With transition-state theory on rev-vdW-DF2//r2SCAN+rVV10, we obtain for the reaction O-WCl5* + NH3 → O-WCl4(NH2)* + HCl (co-reactant's ligand exchange; following O-H* + WCl6 → O-WCl5* + HCl; the grafted W is bonded to one O of the surface) on α-cristobalite SiO2(101) surface with 4.9 single silanol groups/nm² (slab area 1.63 nm² per cell) (remark: r2SCAN+rVV10 missed its lab check on barriers) a log10 of the rate of crossing the barrier in s⁻¹ (from the gas at 1 Torr, per free site, 100 °C) of -3.7, a log10 of the rate of crossing the barrier in s⁻¹ (from the gas at 1 Torr, per free site, 200 °C) of -2.3, a log10 of the rate of crossing the barrier in s⁻¹ (from the gas at 1 Torr, per free site, 300 °C) of -1.4, a log10 of the rate of crossing the barrier in s⁻¹ (from the gas at 1 Torr, per free site, 400 °C) of -0.8, a log10 of the rate constant of crossing the barrier in s⁻¹ (from the adsorbed state, 100 °C) of -2.4 and a log10 of the rate constant of crossing the barrier in s⁻¹ (from the adsorbed state, 200 °C) of 0.7. Calculations on the etch step (*Ge)2(*GeH)Ge(OH) + H2O(g) → (*Ge)(*GeH)Ge(OH)2 + *GeH (H2O breaking the Ge-Ge back bond) on H/Ge(100)-(2×1) with H-Ge-Ge-H dimers (supercell cross-section 1.28 nm²) with transition-state theory on HSE06-D3(BJ)//r2SCAN+rVV10 with a ωB97M-V cluster correction (remark: r2SCAN+rVV10 missed its lab check on barriers) yield a log10 of the rate of crossing the barrier in s⁻¹ (from the gas at 1 Torr, per free site, 25 °C) of -20.3, a log10 of the rate of crossing the barrier in s⁻¹ (from the gas at 1 Torr, per free site, 250 °C) of -11.0, a log10 of the rate of crossing the barrier in s⁻¹ (from the gas at 1 Torr, per free site, 600 °C) of -5.8, a log10 of the rate constant of crossing the barrier in s⁻¹ (from the adsorbed state, 25 °C) of -17.7, a log10 of the rate constant of crossing the barrier in s⁻¹ (from the adsorbed state, 250 °C) of -5.4 and a log10 of the rate constant of crossing the barrier in s⁻¹ (from the adsorbed state, 600 °C) of 1.1.